Compound	Functional	Remark	Result
F-43m BN(110)/Fm-3m Ag(110) interface	r2SCAN+rVV10	an idealized interface; this method failed its lab check	static (relaxed-ion) inverse interfacial capacitance -2.3 m²/F; ΔEOT in the static (relaxed-ion) limit -0.8 Å
a-Ta0.8Mg0.2O2.2/Si insulator-semiconductor interface	dielectric-dependent PBE0	a learned potential made the glass; this method failed its lab check	calculated Eg of the dielectric 5.911 eV